Calculated properties

DFT (PBEsol) predicts that MgIn3Ga2O8 (Imm2) has a ΔE$_f$ of -1.83 eV/atom.
rVV10 gives a 2D sheet of Mo$_2$SeTe$_3$ (No. 6) (3L) (remark: doubtful) an electron work function of 4.57 eV.
optB88-vdW predicts that the (11-20) surface plane of thallium cadmium chromium chloride (TlCdCrCl$_6$) (No. 149) (film thickness 9.7 Å) has a net magnetization of 0.33 μB/atom.
r2SCAN meta-GGA predicts that NiRu$_3$Co$_4$Si$_3$Ge (No. 6) (remark: doubtful: the cell and its end members may not have kept one structure) has a Ru$_4$Co$_4$Si$_3$Ge–Ni$_4$Co$_4$Si$_3$Ge mixing energy (Pm endmembers as reference) of 27.24 meV per atom.
DFT (PBEsol) gives intermetallic FeCo$_4$Pt (No. 191) a ΔE$_f$ of 0.00 eV/atom.
HISS+SOC gives the (010) surface plane of scandium bismuth selenide (ScBi$_3$Se$_6$) (No. 11) (film thickness 4.0 Å) an electron affinity of 4.56 eV.
r2SCAN meta-GGA predicts that a substitutional zinc impurity at the platinum site ($\mathrm{Zn_{Pt}}$) in intermetallic Pt$_2$NiGa (No. 123) (1 in every 16 substituted) has an a-axis length of 3.877 Å, a unit-cell parameter c of 3.632 Å, an average distance from the dopant site to its 12 nearest neighbors of 2.667 Å and a change in average atomic volume of -0.276 %.
r2SCAN meta-GGA gives a substitutional gold impurity at the copper site ($\mathrm{Au_{Cu}}$) in magnesium copper oxide (Mg$_4$CuO$_5$) (No. 139) (1 in every 5 substituted) an a-axis length of 3.004 Å, a unit-cell parameter c of 21.06 Å, an average distance from the dopant site to its 6 nearest neighbors of 2.308 Å and a change in average atomic volume of 2.240 %.
DFT-LDA gives the (010) surface plane of intermetallic ScGaAl (No. 62) (film thickness 8.1 Å) (remark: doubtful: it includes the strain energy of another functional's geometry) a surface energy of 1.61 J/m^2.
PET-MAD-S 1.6 (machine-learned potential) predicts that the (100) surface plane of indium gallium antimonide (InGaSb$_2$) (No. 31) (film thickness 11.1 Å) has a surface energy of 0.49 J/m^2.
DFT (PBEsol) predicts that the (100) surface plane of yttrium copper silicide (YCu$_2$Si$_2$) (No. 139) (film thickness 5.9 Å) has a theoretical E$_g$ of 0.00 eV.
r2SCAN meta-GGA gives a neutral tin monovacancy ($\mathrm{V_{Sn}}$) (4-fold site) in strontium rhodium tin antimonide (Sr$_2$Rh$_4$Sn$_3$Sb) (No. 115) (vs. pure elements, 30 atoms/cell) a formation energy of 1.76 eV.